Simulation summary

Formula, Space group, Functional, Volume [Å³ per atom]
MoReSe₄, Cm, rev-vdW-DF2, 20.3